Simulation summary

La2Y3Pd2 (C2/m)
functional: DFT-r2SCAN
Curie–Weiss θ: 86 K